| Formula | System | Theory | Remark | E_ads of the reactant prior to reaction (more negative = stronger binding) [eV] | Reaction energy at infinite separation of both reactants and products [eV] | Reaction energy before product desorption, relative to the separated reactants [eV] | Product desorption energy [eV] |
|---|---|---|---|---|---|---|---|
| amorphous SiO2 with 4.1 F per nm² | ligand transfer F* + Si(CH3)3(NMe2) → NMe2* + SiF(CH3)3, which hands NMe2 to a top Si atom (originally bonded to 3 O and 1 F), 1.45 nm² cell | HSE06-D3(BJ)//r²SCAN+rVV10 | not checked against measurements; one patch of a glass that a learned potential made; the surface is metastable, as it has a lower form | -0.62 | -0.38 | -0.56 | 0.18 |